1. monoclinic HfO2 (space group P21/c), Nb on Hf's site next to a vacancy of O, on the O site with 3 Hf neighbours at a mean 2.08 Å, net spin 0 μB at charge +3 and 1 μB at charge +2: HSE (remark: the pair isn't bound at some charges; such values missed their lab check) emission linewidth at 0 K for electron capture by the +3 charge state 0.52 eV